DFT results

* Br-terminated Si(100)-(2×1), one Br per dimer atom, after substituting F for 1.7 Br per nm², in-plane supercell area: 1.18 nm2: r2SCAN+rVV10 (remark: from a provisional projection) mean ICOHP of the intact back bonds to Si before the modification (surface Si bonded to 1 F of the added atoms) -5.28 eV, mean ICOHP of the intact back bonds to Si after the modification (surface Si bonded to 1 F of the added atoms) -5.45 eV